r²SCAN+rVV10 predicts that the etch step (*N)2(*NH)Si(OH) + H2O(g) + H2O(g) → (*N)2Si(OH)2···*NH2 + H2O(g) (H2O adding across the Si-N back bond (to *NH), with a second H2O as the proton's relay) on β-Si3N4(0001) with 6.0 OH and 6.0 NH per nm² (1.50 nm² cell) (remark: the surface is metastable, as it has a lower form) has a Si-O distance at the transition state (a bond that the reaction forms) of 1.99 Å, a O-H distance at the transition state (a bond that the reaction forms) of 1.08 Å, a N-H distance at the transition state (a bond that the reaction forms) of 1.25 Å, an O-H distance at the TS (shorter of the two bonds cleaved) of 1.32 Å, a transition-state O-H bond length, longer of the two bonds broken of 1.37 Å and a TS imag. freq. (lower limit) of 1076 cm^-1.